Cs3Au3P2 (space group No. 166)
functional: HSE
V/N: 33.4 Å³/atom

NbAlN2 (space group I41/amd)
functional: r²SCAN
V/N: 9.7 Å³/atom